{"formula": "Rb2BaCd2Se3S", "sg": "Cm, No. 8", "xc": "DFT-r2SCAN", "remark": "doubtful: the cell and its end members may not have kept one structure", "energy of mixing from Rb2BaCd2Se4 and Rb2BaCd2S4 in the C2/m structure [meV/atom]": 7.406}